First-principles data

* Re(0001) (clean surface), surface Re atom (bonded to 9 Re, and to C and Si of the adsorbate; 0.1 Å above the adsorbate-free surface's top heavy atom) beside the adsorbed product of the step SiMe3(NMe2) → SiMe3* + NMe2*, θ = 0.95 nm⁻²: RPBE ΔSCF on r²SCAN+rVV10 geometries (remark: its lab check passed, but had no case like this; the product may have lower forms) Re 4f7/2 core-level binding energy relative to EF (calibrated against one experimental peak) 40.40 eV, Re 4f7/2 CLS relative to the substrate component -0.04 eV